Task: estimate the r2SCAN+rVV10 result for a germanium nitride (10-10) (P31c)/copper gallium diselenide (101) (I-42d) stack.
Answer: interface separation energy 1.02 J m⁻², shortest interfacial contact distance 1.88 Å and interface dipole potential step ΔV -0.02 eV

Q: What does r2SCAN+rVV10 give for a diiron boride (001) (I4/mcm)/bismuth vanadate (010) (Pbcn) stack (remark: this method failed a lab check: work of separation)?
A: The interface separation energy is 1.62 J m⁻².

Q: What does r2SCAN+rVV10 give for a carbon (100) (Fd-3m)/RuGe (100) (P2$_1$3) stack?
A: The interface separation energy is 3.67 J m⁻², the shortest interfacial contact distance is 1.91 Å and the interface dipole potential step ΔV is 1.46 eV.

Task: estimate the r2SCAN+rVV10 result for Fm-3m TiC(100) on P6/mmm VB2(10-12).
Answer: interface separation energy 4.05 J m⁻², shortest interfacial contact distance 1.67 Å and V$_{CPD}$ 0.71 eV

Q: What does r2SCAN+rVV10 give for a ruthenium monosilicide (100) (P2$_1$3)/calcium selenide (100) (Fm-3m) stack?
A: The interface separation energy is 1.07 J m⁻², the shortest interfacial contact distance is 2.67 Å and the interface dipole potential step ΔV is 0.98 eV.

Task: estimate the r2SCAN+rVV10 result for an indium (101) (I4/mmm)/cadmium bromide (0001) (P6$_3$mc) [4H polytype] stack (remark: this method failed a lab check: work of separation).
Answer: interface separation energy 0.23 J m⁻²

Q: What does r2SCAN+rVV10 give for a trinickel diselenide (10-11) (R32)/tungsten diselenide (0001) (P6$_3$/mmc) stack (remark: this method failed a lab check: work of separation)?
A: The interface separation energy is 0.39 J m⁻².

Q: What does r2SCAN+rVV10 give for Cr(110) on KMgF3(110) (cubic perovskite structure) (remark: this method failed a lab check: a work of adhesion's change between two substrates)?
A: The work of interfacial separation per unit area is 0.94 J m⁻², the effective work of adhesion min(W$_{sep}$, 2γ_metal) is 0.94 J m⁻² and the contact angle (CA) is 135 degrees.

Q: What does r2SCAN+rVV10 give for the tin (100)/aluminum nitride (10−10) interface (remark: this method failed its lab check)?
A: The work of interfacial separation per unit area is 1.33 J m⁻², the effective work of adhesion min(W$_{sep}$, 2γ_metal) is 1.19 J m⁻² and the contact angle (CA) is 0 degrees.

Q: What does r2SCAN+rVV10 give for R-3c AlF3(01-12) on Fm-3m HoN(100)?
A: The interface separation energy is 0.53 J m⁻², the shortest interfacial contact distance is 2.38 Å and the interface dipole potential step ΔV is 0.18 eV.

Q: What does r2SCAN+rVV10 give for a NbRh$_3$ (111) (Pm-3m)/zirconia (110) (P2$_1$/c) stack (remark: this method failed a lab check: work of separation)?
A: The interface separation energy is 1.97 J m⁻².

Q: What does r2SCAN+rVV10 give for Fm-3m LaP(100) on F-43m YPtSb(100)?
A: The interface separation energy is 1.18 J m⁻², the shortest interfacial contact distance is 2.58 Å and the interface dipole potential step ΔV is -0.68 eV.

Task: estimate the r2SCAN+rVV10 result for a zinc telluride (110) (F-43m)/gallium(II) sulfide (0001) (P6$_3$/mmc) stack.
Answer: interface separation energy 0.17 J m⁻², shortest interfacial contact distance 3.72 Å and interface dipole potential step ΔV 0.03 eV

Q: What does r2SCAN+rVV10 give for a HfPdSn (110) (F-43m)/calcium fluoride (110) (Fm-3m) stack?
A: The interface separation energy is 0.99 J m⁻², the shortest interfacial contact distance is 2.00 Å and the interface dipole potential step ΔV is 2.65 eV.

Task: estimate the r2SCAN+rVV10 result for a boron subphosphide (01-12) (R-3m)/AlGaN$_2$ (010) (Pmc2$_1$) [wurtzite (10-10)] stack.
Answer: interface separation energy 2.77 J m⁻², shortest interfacial contact distance 1.55 Å and interface dipole potential step ΔV 0.71 eV

Q: What does r2SCAN+rVV10 give for a Ba$_3$As$_2$O$_8$ (0001) (R-3m)/bismuth telluride (0001) (R-3m) stack?
A: The interface separation energy is 0.24 J m⁻², the shortest interfacial contact distance is 3.53 Å and the interface dipole potential step ΔV is -0.44 eV.

Task: estimate the r2SCAN+rVV10 result for a barium titanate (11-20) (R3m)/strontium sulfide (100) (Fm-3m) stack.
Answer: interface separation energy 0.53 J m⁻², shortest interfacial contact distance 2.46 Å and interface dipole potential step ΔV 0.47 eV

Task: estimate the r2SCAN+rVV10 result for a calcium magnesium nitride (10-11) (P-3m1)/CaGeN$_2$ (100) (I-42d) stack.
Answer: interface separation energy 1.07 J m⁻², shortest interfacial contact distance 2.02 Å and interface dipole potential step ΔV 0.47 eV

Task: estimate the r2SCAN+rVV10 result for a thorium oxysulfide (001) (P4/nmm)/CdZnTe$_2$ (001) (P-4m2) [zincblende (100)] stack.
Answer: interface separation energy 0.35 J m⁻², shortest interfacial contact distance 2.44 Å and interface dipole potential step ΔV -0.29 eV

Task: estimate the r2SCAN+rVV10 result for Ce(001) on BP(110) (zinc blende structure) (remark: this method failed its lab check).
Answer: work of interfacial separation per unit area 2.78 J m⁻², effective work of adhesion min(W$_{sep}$, 2γ_metal) 2.78 J m⁻² and contact angle (CA) 26 degrees

Q: What does r2SCAN+rVV10 give for a Zr$_5$Al$_3$C (10-10) (P6$_3$/mcm)/scandium antimonide (100) (Fm-3m) stack?
A: The interface separation energy is 1.74 J m⁻², the shortest interfacial contact distance is 2.59 Å and the V$_{CPD}$ is 0.30 eV.

Q: What does r2SCAN+rVV10 give for P4/mmm TiAlN2(001) [rock salt (100)] on P2/c LuTaO4(010) (remark: this method failed a lab check: work of separation)?
A: The interface separation energy is 1.12 J m⁻².

Q: What does r2SCAN+rVV10 give for a sodium fluoride (100) (Fm-3m)/hafnium silicate (110) (I4$_1$/amd) stack?
A: The interface separation energy is 0.43 J m⁻², the shortest interfacial contact distance is 2.00 Å and the interface dipole potential step ΔV is -1.20 eV.

Q: What does r2SCAN+rVV10 give for a Sc$_4$C$_3$ (110) (I-43d)/lithium zinc phosphide (110) (F-43m) stack?
A: The interface separation energy is 1.79 J m⁻², the shortest interfacial contact distance is 1.85 Å and the interface dipole potential step ΔV is -1.06 eV.

Q: What does r2SCAN+rVV10 give for the niobium (110)/tetragonal zirconia-structured zirconia (001) interface (remark: this method failed a lab check: a work of adhesion's change between two substrates)?
A: The work of interfacial separation per unit area is 2.57 J m⁻², the effective work of adhesion min(W$_{sep}$, 2γ_metal) is 2.57 J m⁻² and the contact angle (CA) is 88 degrees.

Task: estimate the r2SCAN+rVV10 result for a Cu$_3$Al (100) (Pmmn)/titanium diantimonide (101) (I4/mcm) stack.
Answer: interface separation energy 1.90 J m⁻², shortest interfacial contact distance 2.44 Å and V$_{CPD}$ 0.64 eV

Q: What does r2SCAN+rVV10 give for Pm-3m BaSnO3(110) on Pnma LaLuO3(100)?
A: The interface separation energy is 3.01 J m⁻², the shortest interfacial contact distance is 2.06 Å and the interface dipole potential step ΔV is 0.69 eV.

Q: What does r2SCAN+rVV10 give for a nickel disilicide (111) (Fm-3m)/indium (101) (I4/mmm) stack?
A: The interface separation energy is 1.42 J m⁻², the shortest interfacial contact distance is 2.70 Å and the V$_{CPD}$ is 0.71 eV.

Q: What does r2SCAN+rVV10 give for a Nb$_4$AlC$_3$ (0001) (P6$_3$/mmc)/molybdenum disulfide (0001) (R3m) stack (remark: this method failed a lab check: work of separation)?
A: The interface separation energy is 1.99 J m⁻².

Task: estimate the r2SCAN+rVV10 result for an AlTi$_4$N$_3$ (0001) (P6$_3$/mmc)/lanthanum oxide (0001) (P-3m1) stack (remark: this method failed a lab check: work of separation).
Answer: interface separation energy 2.05 J m⁻²

Q: What does r2SCAN+rVV10 give for a LaRu$_2$ (111) (Fd-3m)/Ti$_5$Al$_2$C$_3$ (0001) (R-3m) stack?
A: The interface separation energy is 3.00 J m⁻², the shortest interfacial contact distance is 2.56 Å and the V$_{CPD}$ is -2.05 eV.

Q: What does r2SCAN+rVV10 give for an AlInP$_2$ (100) (P-4m2) [zincblende (110)]/zinc silicon arsenide (110) (I-42d) stack?
A: The interface separation work (W$_{sep}$) is 1.99 J m⁻², the shortest interfacial contact distance is 2.27 Å and the interfacial dipole shift is -0.05 eV.